Calculated properties

Crystal & Space group & System & Method & Remark & Result \\
\hline
Ni(CH2CHCH2)(CH2CHCH)* → Ni(CH2CHCH2)* + CH2CHCH* on Si-terminated NiSi2(111) & - & - & harmonic transition-state theory on r2SCAN+rVV10//rev-vdW-DF2 & the same calculation in rev-vdW-DF2 missed its lab check on barriers & base-10 logarithm of the forward reaction rate constant in s⁻¹ at 200 °C 11.0; base-10 logarithm of the forward reaction rate constant in s⁻¹ at 300 °C 11.4; base-10 logarithm of the forward reaction rate constant in s⁻¹ at 400 °C 11.6; 300 °C reverse rate constant per site at unit coverages, log10(k/s⁻¹) 6.4 \\
clean (0001) surface of ruthenium & - & reaction Ru(chd)(CO)3 → Ru(chd)(CO)3* (between the inhibitors; Ru(chd)(CO)3 = tricarbonyl(1,3-cyclohexadiene)ruthenium) at a full inhibitor layer of ethanol (bound by EtOH → C2H5O* + ½ H2; 5.7 per nm²), less one molecule per cell,, 1.57 nm² cell & optB88-vdW//r2SCAN+rVV10 & not checked against measurements; other bonds change too & energy of the adsorbed products relative to the separated reactants -2.19 eV \\
gaseous Se(SiH3) & - & name: (silyl)selenium & ωB97M-V//ωB97X-D3(BJ) & - & Se 4p character of the added electron's orbital in the geometry-optimised anion 90 %; H 1s character of the added electron's orbital in the geometry-optimised anion 7 %; r.m.s. radius of the attached electron's orbital in the geometry-optimised anion 1.6 angstrom \\
pseudomorphic Re overlayer on Ir(110) & - & - & DFT-PBEsol & the same calculation in r2SCAN+rVV10 missed its lab check on wetting & film growth energy per atom for ML 1 with unstrained bulk metal as the reference (negative sign = wetting) 0.07 eV; ΔE per atom for adding monolayer 2 from unstrained bulk metal 0.13 eV; ΔE per atom for adding monolayer 3 from unstrained bulk metal -0.15 eV; surface energy change Δγ at 1 ML, with the film metal referenced to its bulk 0.11 J m⁻²; adsorption energy per atom of the first monolayer, free-atom reference (positive = exothermic) 8.72 eV; ΔE_bury per atom (first ML beneath one substrate layer) -0.60 eV \\
amorphous Ga-Zn-O with Ga:Zn = 1:5 & - & Ga atom (bonded to 4 O; 3.85 Å from the defect) at an O vacancy (charge 0; the missing O was bonded to 4 Zn; nearest metals Zn at 1.6 Å, Zn at 1.7 Å, Zn at 1.7 Å, Zn at 1.9 Å and Zn at 3.7 Å) & DFT-r2SCAN & such values missed their lab check; a learned potential made the glass & C_Q(⁷¹Ga) 29.9 MHz; EFG asymmetry parameter η 0.63 \\
Si(100)-2×1 with the dangling bond of every dimer atom saturated by one Cl & - & etch step (*Si)2(*SiCl)SiCl + H2O(g) + H2O(g) → (*Si)2(*SiCl)Si(OH) + HCl(g) + H2O(g) (H2O replacing Cl, with a second H2O as the proton's relay), 1.18 nm² cell & r2SCAN+rVV10 & not checked against measurements & coadsorption energy E_coads of both reactant molecules (negative = bound) -0.56 eV; net energy change from isolated reactants to isolated products 0.11 eV; energy of reaction from infinitely separated reactants to surface-bound products prior to desorption -0.74 eV; energy required to desorb both gaseous products 0.85 eV \\
amorphous InGaZnO4 (cooled at 270 K/ps) & - & O atom (bonded to 1 In and 2 Ga at 1.83 to 2.07 Å), defect-free, quenched sample 5 & LAK on r2SCAN geometries & such values missed their lab check; a learned potential made the glass & ¹⁷O quadrupole coupling C_Q (eQV_zz/h) 4.23 MHz \\
bare α-Al2O3(0001) & - & ordered monolayer of the carboxylic acid C11H5F17O2 (R-COOH → RCOO* + H*, R = 1H,1H,2H,2H-perfluorodecyl, H* on a surface anion), 3.41 molecules per nm², 2 per cell & optB88-vdW on rev-vdW-DF2 geometries & this kind of calculation missed its lab check; such changes were mostly too negative; includes a rearrangement of the surface & work function change upon coating (vacuum level shift, no band bending) 0.65 eV \\
the aqueous cleavage of the Si-Si bond of SiH2(SiH3)-SiH3 (a cluster model of silicon) by acid hydrolysis with H3O⁺ & - & 3 further explicit waters, etchant at 1 mol/L, direct path with no adduct & B3LYP-D4/C-PCM & this method missed its lab check; probably too high, as the hydronium must stay beside the bond & G(top) − G(bottom) at 25 °C for the two points that set the ωB97M-V barrier 190.9 kJ mol⁻¹ \\
B-covered Pt(111) surface (atomic B adlayer) & - & 1.29 nm² cell & optB88-vdW//rev-vdW-DF2 & the surface itself rearranges; lies above a mixture of thinner and denser layers in rev-vdW-DF2 & E_form per adsorbate (mean, 4.7 nm⁻², reference states BH3(g), H2(g)) -1.59 eV \\
fluorinated m-HfO2(-111) (18.3 F/nm²) with adsorbed N2O & - & coverage 0.76 per nm², intact & r2SCAN+rVV10 & the surface is metastable, as it has a lower form & substrate deformation energy E_def,sub 0.13 eV; adsorbate deformation energy 0.01 eV; interaction energy of the deformed adsorbate and surface -0.52 eV; ΔEc,nl on adsorption (nonlocal dispersion term) -0.21 eV; ΔZPE of adsorption 0.03 eV; maximum adsorbate vibrational wavenumber (harmonic approximation) 2360 cm-1 \\
Ca1 Tl3 & Pm-3m, #221 & r2SCAN structure & DFT-r2SCAN & - & resistivity–mean free path product, constant-λ approximation 10.1 ×10⁻¹⁶ Ω m² \\
step in which adsorbed Ni(C2H5)Cl and adsorbed H react to give adsorbed NiCl and adsorbed C2H6 on Al/Ni-terminated NiAl(110) & - & - & harmonic transition-state theory on rev-vdW-DF2 & this method missed its lab check on barriers; the saddle is only one stage's, and another may be higher; DFT didn't follow the whole path & log10 of the forward rate constant in s⁻¹ at 200 °C, per site at unit coverages 9.2; log10 of the forward rate constant in s⁻¹ at 300 °C, per site at unit coverages 9.9; log10 of the forward rate constant in s⁻¹ at 400 °C, per site at unit coverages 10.4; 300 °C reverse rate constant per site at unit coverages, log10(k/s⁻¹) 7.7 \\
ZnBr + I⁻ channel of DEA to gaseous ZnBrI & - & - & PBE0-D3(BJ)//ωB97X-D3(BJ) & not checked against measurements & 0 K thermochemical limit for the reaction 0.24 eV \\
α-cristobalite SiO2(101) with 4.9 single silanols per nm² & - & ordered monolayer of the silanetriol C12H12O3Si (O-H* + R-Si(OH)3 → O-Si(OH)2R* + H2O, R = biphenyl-4-yl), 4.9 molecules per nm², 2 per cell & BEEF-vdW on rev-vdW-DF2 geometries & this kind of calculation missed its lab check; such changes were mostly too negative; the silanes aren't cross-linked; includes a rearrangement of the surface & work function change upon coating (vacuum level shift, no band bending) -0.71 eV \\
interstitial Ru in amorphous Nb2O5 & - & Fermi level at mid-gap & DFT-r2SCAN & not checked against measurements; a learned potential made the glass & most stable charge state 3 e \\